Simulation summary

When the Ge_Sb defect in indium(III) antimonide (space group P3m1) (substituted fraction x = 1/18) is calculated with GGA-PBEsol (remark: doubtful: it includes the strain energy of another functional's geometry), the substitution energy is 0.61 eV.
When a neutral Rh vacancy in Rh2InP (space group Pmmn) (32-atom cell, from the pure elements) is calculated with GGA-PBEsol, the ΔEf is 1.79 eV.